Calculated properties

## La3Li3Sb4 (space group R-3m)
DFT-r2SCAN results
energy of formation: -1.24 eV per atom

## MnCs2F3 (space group C2/m)
r2SCAN+U results
calculated least direct gap: 2.25 eV

## CoRhI6 (space group R3)
r2SCAN+rVV10 results
volume: 31.7 Å³ per atom

## cesium bromide (CsBr) (space group Cmcm)
HSEsol results
net moment: 0.00 μB per atom